At the HSE06 on r2SCAN+rVV10 geometries level, an unsupported 3-cation-layer slab model of the (11-20) surface of α-Ga₂O₃ (corundum, R-3c) (pristine surface, indexed using lattice parameters 5.0, 5.0 and 13.4 Å) (remark: not checked against measurements; it may have no barrier to the lower form; only metastable) shows a surface energy per unit area (mean of both faces) of 1.50 J m-2, an energy relative to the bulk β (C2/m) phase of 675.7 meV per cation and an abs. face-to-face vacuum-level offset of 0.00 eV.
At the r2SCAN+rVV10 level, a free-standing ZrO₂ slab (parent phase: monoclinic P21/c, orientation: (001), cation layers: 6) (ε∥ = -1.5% (biaxial), no surface passivation) (remark: not checked against measurements) shows a surface energy per unit area (mean of both faces, relative to the equally strained crystal) of 1.75 J m-2, an E_rel (ref. bulk m-phase, P21/c, at zero strain) of 496.4 meV per cation, a bulk energy difference ΔE (equally strained parent crystal minus unstrained monoclinic P21/c) of 21.0 meV per cation and an abs. face-to-face vacuum-level offset of 0.00 eV.
According to PBEsol on r2SCAN+rVV10 geometries, a free-standing (101) film of 10 cation layers cut from tetragonal (P42/nmc) Hf0.5Zr0.5O2 (indexed on a 3.6 × 3.6 × 5.2 Å cell, Hf and Zr in alternate planes, bare) (remark: not checked against measurements) has a surface energy per unit area (mean of both faces) of 1.22 J m-2, an energy difference E − Em (m: bulk monoclinic P21/c phase) of 277.8 meV per cation, a polymorph energy of the bulk from which the slab was cut, measured from the monoclinic (P21/c) bulk of 106.6 meV per cation and an abs. face-to-face vacuum-level offset of 0.02 eV.
According to r2SCAN+rVV10, an unsupported 8-cation-layer slab model of the (01-12) surface of α-Al₂O₃ (corundum, R-3c) (Miller indices referred to a 4.8 × 4.8 × 13.0 Å cell, under -2% biaxial strain, clean surfaces) (remark: not checked against measurements) has a surface energy per unit area (mean of both faces, relative to the equally strained crystal) of 2.25 J m-2, an energy relative to the bulk α (corundum, R-3c) phase without strain of 436.2 meV per cation, an energy of the equally strained crystal that it was cut from relative to the bulk α (corundum, R-3c) phase without strain of 27.1 meV per cation and an abs. face-to-face vacuum-level offset of 0.00 eV.
According to rev-vdW-DF2, a (011)-oriented surface of Ni₂Si (#62) (outer planes as cut: Ni2/Ni2/Si2/Si2 at depths of 0.0/0.9/1.0/1.9 Å, axes: 5.0 × 3.7 × 7.0 Å) (remark: not checked against measurements) has a surface energy per unit area of 2.41 J m-2.
At the optB88-vdW//rev-vdW-DF2 level, a (111)-oriented surface of PtSi (#62) (outer planes as cut: Pt/Si/Pt/Si2 at depths of 0.0/0.8/1.1/1.2 Å, axes: 5.7 × 3.6 × 6.0 Å) (remark: not checked against measurements) shows a surface energy per unit area of 1.31 J m-2.
According to HSE06 on r2SCAN+rVV10 geometries, an antipolar o-HfO₂ (100) film (Pbca, freestanding, 6 cation layers thick) (indexed using lattice constants 10.0 × 5.2 × 5.0 Å, O-to-N exchange, 1 × (3 O out, 2 N in) per face per lateral cell of 26 Å²) (remark: not checked against measurements) has a surface energy per unit area (mean of both faces, relative to the crystal and free NH3 and H2O at 0 K) of 4.72 J m-2, a total energy referenced to the monoclinic (P21/c) bulk crystal and isolated NH₃ and H₂O at T = 0 K of 1349.4 meV per cation, a polymorph energy of the bulk from which the slab was cut, measured from the monoclinic (P21/c) bulk of 57.8 meV per cation, an energy of the substituted film plus released H₂O minus that of the bare film plus consumed NH₃, per 3 O replaced by 2 N of 4.548 eV, an abs. face-to-face vacuum-level offset of 0.00 eV and a shift in bulk-based ionization potential from the bare-slab value (averaged over both surfaces) of -0.32 eV.
As measured, Al (fcc, Fm-3m) has a mean surface energy of 1.169 J/m² (polycrystal, ultrasonic measurement). At the r2SCAN+rVV10 on rescaled PBEsol geometries level, a (501)-oriented surface of Al (#225) (unreconstructed (100) vicinal) (remark: not checked against measurements) shows a surface energy per unit area of 1.32 J m-2.
At the one-shot HSE06 on r2SCAN+rVV10 orbitals and geometries level, a free-standing (11-20) film of 3 cation layers cut from hexagonal (P-3m1) La2O3 (indexed on a 3.9 × 3.9 × 6.1 Å cell, bare) (remark: not checked against measurements) shows a surface energy per unit area (mean of both faces) of 1.02 J m-2 and an energy relative to the bulk hexagonal (P-3m1) phase of 880.5 meV per cation.
At the optB88-vdW//rev-vdW-DF2 level, the (331) surface of CoSi2 (Fm-3m) (outer planes as cut: Si/Co/Si/Si at depths of 0.0/0.3/0.6/1.2 Å) (remark: not checked against measurements) shows a surface energy per unit area of 1.70 J m-2.
At the rev-vdW-DF2 level, a (100)-oriented surface of CuAl (#12) (outer planes as cut: Cu/AlCu/Cu/Al at depths of 0.0/1.1/2.2/2.3 Å, axes: 12.1 × 4.1 × 6.9 Å) (remark: not checked against measurements) shows a surface energy per unit area (at mid-range chemical potentials) of 2.06 J m-2, a surface energy per unit area (Al-poor limit) of 2.01 J m-2 and a surface energy per unit area (Al-rich limit) of 2.12 J m-2.
At the LDA on rescaled PBEsol geometries level, a (113)-oriented surface of NiSi₂ (unreconstructed fluorite lattice, miscut from (111), terraces capped by a whole Si-Ni-Si triple layer, second most favourable edge in PBEsol with chemical potentials halfway between their limits, 5-coordinate Si as the most undercoordinated atom, 1 additional Si atom per repeat compared with the bulk and terraces) (remark: not checked against measurements) shows a surface energy per unit area (chemical potentials midway between the pure elements' limits) of 1.81 J m-2.
According to r2SCAN+rVV10//rev-vdW-DF2, a (10-11)-oriented surface of WAl₅ (#182) (outer planes as cut: Al/Al/Al/Al at depths of 0.0/0.3/0.6/1.0 Å, number 3 by rising energy of 3 such terminations, which differ deeper down) (remark: not checked against measurements) has a surface energy per unit area (at mid-range chemical potentials) of 1.81 J m-2.
According to rev-vdW-DF2, a (10-13)-oriented surface of VSi₂ (#180) (outer planes as cut: Si2/V/Si2/Si at depths of 0.0/0.3/0.6/0.9 Å) (remark: not checked against measurements) has a surface energy per unit area (at mid-range chemical potentials) of 2.51 J m-2, a surface energy per unit area (Si-poor limit) of 2.55 J m-2 and a surface energy per unit area (Si-rich limit) of 2.47 J m-2.
According to r2SCAN+rVV10, an isolated TiO₂(100) slab of 8 cation layers cleaved from bulk anatase (I41/amd) (2×1 surface unit cell, area 72 Å², HF adsorbed on both sides, 4 on each) (remark: not checked against measurements) has a surface energy per unit area (mean of both faces, relative to the crystal and free HF at 0 K) of -0.38 J m-2 and an average adsorption energy E_ads per HF molecule, referenced to the clean slab (negative if favourable) of -1.509 eV.
According to HSE06 on r2SCAN+rVV10 geometries, c-CeO₂(100) (fluorite, Fm-3m, free-standing slab, 5 cation layers) (bare surfaces) (remark: not checked against measurements) has a surface energy per unit area (mean of both faces) of 1.52 J m-2, an energy relative to the bulk cubic (fluorite, Fm-3m) phase of 557.2 meV per cation and an abs. face-to-face vacuum-level offset of 0.01 eV.
According to r2SCAN on r2SCAN+rVV10 geometries, a free-standing (100) film of 4 cation layers cut from rutile (P42/mnm) GeO2 (bare) (remark: not checked against measurements) has a surface energy per unit area (mean of both faces) of 1.19 J m-2, an energy above the bulk P42/mnm rutile phase of 471.5 meV per cation and an abs. face-to-face vacuum-level offset of 0.00 eV.
According to RPBE//rev-vdW-DF2, a (110)-oriented surface of CuAl₂ (#140) (outer planes as cut: Al/Al2/Al/Cu2 at depths of 0.0/1.4/2.7/3.5 Å, axes: 6.0 × 6.0 × 4.9 Å) (remark: not checked against measurements) has a surface energy per unit area (at mid-range chemical potentials) of 1.17 J m-2.
According to r2SCAN+rVV10//rev-vdW-DF2, a (10-10)-oriented surface of Ti₅Si₃ (#193) (outer planes as cut: Ti2/Ti2/Ti2Si2/Ti2 at depths of 0.0/0.5/2.2/3.8 Å) (remark: not checked against measurements) has a surface energy per unit area (at mid-range chemical potentials) of 3.32 J m-2.
According to r2SCAN on r2SCAN+rVV10 geometries, free-standing SnO₂ in the rutile structure (P42/mnm, (110) slab, thickness = 4 cation layers) (clean slab with optimized in-plane lattice vectors, areas as cleaved) (remark: not checked against measurements) has a surface energy per unit area (mean of both faces) of 1.28 J m-2, an energy above the bulk P42/mnm rutile phase of 428.7 meV per cation and an abs. face-to-face vacuum-level offset of 0.00 eV.